| crystal | space group | method | auxiliary-field quantum Monte Carlo correction to the cohesive energy [eV/atom] |
|---|---|---|---|
| NaAlTe2 | I-42d | AFQMC on cohesion (against r²SCAN) | 0.05 |
| CuAl2PN4 | Pmn21 | AFQMC on cohesion (against r²SCAN) | 0.03 |
| BeMoN2 | R3m | AFQMC on cohesion (against r²SCAN) | 0.20 |
| Y2PtZrO6 | C2/m | AFQMC on cohesion (against r²SCAN) | 0.09 |
| LiPN2 | P4_12_12 | AFQMC on cohesion (against r²SCAN) | 0.05 |
| AlB2P3 | Imm2 | AFQMC on cohesion (against r²SCAN) | 0.03 |
| MgZr3O4N2 | P1 | AFQMC on cohesion (against r²SCAN) | 0.11 |
| ZrOSe | P4/nmm | AFQMC on cohesion (against r²SCAN+rVV10) | -0.07 |
| CsAlTe2 | C2/c | AFQMC on cohesion (against r²SCAN+rVV10) | -0.10 |
| RaBiO3 | R-3 | AFQMC on cohesion (against r²SCAN) | 0.05 |
| AgAlTe2 | I-42d | AFQMC on cohesion (against r²SCAN) | 0.07 |
| NaScGaZr2N5 | P3m1 | AFQMC on cohesion (against r²SCAN) | 0.10 |